PW91 run on BaCaSb₄ (Pm, monoclinic), (100) plane strained biaxially by -2% finished: density of electronic states g(E) within roughly 0.2 eV on either side of the Fermi level = 0.250 states/eV per atom
SCAN run on V₂WCN₂ (Pm, monoclinic), using the Ta₂WCN₂ cell parameters finished: density of electronic states g(E) within roughly 0.2 eV on either side of the Fermi level = 0.324 states/eV per atom
optB88-vdW run on CoAg2NiAl4 (I4mm) finished: density of electronic states g(E) within roughly 0.2 eV on either side of the Fermi level = 0.320 states/eV per atom
SCAN run on NbRu2 (Fd-3m) finished: density of electronic states g(E) within roughly 0.2 eV on either side of the Fermi level = 1.113 states/eV per atom
PBE run on NbC2 (P6/mmm), on the lattice of NbB2 finished: density of electronic states g(E) within roughly 0.2 eV on either side of the Fermi level = 0.521 states/eV per atom, ⟨vF⟩ = 7.519 10⁵ m/s
PBE+D3(BJ) run on CdSn2ZnO4 (Pmm2), at 9 GPa finished: density of electronic states g(E) within roughly 0.2 eV on either side of the Fermi level = 0.110 states/eV per atom
LDA run on VReSTe3 (P3m1), at 3 GPa finished: density of electronic states g(E) within roughly 0.2 eV on either side of the Fermi level = 0.899 states/eV per atom
WC run on hcp Cu finished: density of electronic states g(E) within roughly 0.2 eV on either side of the Fermi level = 0.325 states/eV per atom, ⟨vF⟩ = 9.642 10⁵ m/s
AM05 run on VMoN2 (P63/mmc) finished: density of electronic states g(E) within roughly 0.2 eV on either side of the Fermi level = 0.294 states/eV per atom
PW91 run on LaTaTe (P4/nmm, tetragonal) finished: density of electronic states g(E) within roughly 0.2 eV on either side of the Fermi level = 1.578 states/eV per atom
r²SCAN+rVV10 run on ZrHfN₂ (P6̄m2, hexagonal) finished: density of electronic states g(E) within roughly 0.2 eV on either side of the Fermi level = 0.248 states/eV per atom
optB88-vdW run on BaGa₂H₂ (P3̄m1, trigonal) finished: density of electronic states g(E) within roughly 0.2 eV on either side of the Fermi level = 0.057 states/eV per atom
PBEsol run on FeNiB₂ (Amm2, orthorhombic), -1.5% biaxial strain in (001), no Poisson relaxation finished: density of electronic states g(E) within roughly 0.2 eV on either side of the Fermi level = 0.452 states/eV per atom, ⟨vF⟩ = 3.006 10⁵ m/s, spin polarization ratio near the Fermi energy = 5.01 %, max. atomic spin moment ms = 0.860 Bohr magnetons, mean in-plane normal stress in the tension-positive convention = -10.82 GPa
PBE+D3(BJ) run on VSSe (P-6m2), +2% biaxial strain in the (0001) plane finished: density of electronic states g(E) within roughly 0.2 eV on either side of the Fermi level = 0.441 states/eV per atom, spin polarization ratio near the Fermi energy = -40.62 %, max. atomic spin moment ms = 0.835 Bohr magnetons, total energy per atom referenced to zero strain = 7.835 meV per atom, mean in-plane normal stress in the tension-positive convention = 3.716 GPa
r²SCAN+D4 run on AlBP₂ (P3̄m1, trigonal), under an applied pressure of 0.5 GPa finished: density of electronic states g(E) within roughly 0.2 eV on either side of the Fermi level = 0.284 states/eV per atom
PBE run on Zr₂V₃N₅ (R3̄m, rhombohedral), uniaxially strained by -0.75% along [0001] finished: density of electronic states g(E) within roughly 0.2 eV on either side of the Fermi level = 0.720 states/eV per atom, total energy per atom referenced to zero strain = 0.427 meV per atom, axial stress under uniaxial loading (tensile positive) = -2.199 GPa, spin polarization ratio near the Fermi energy = 9.28 %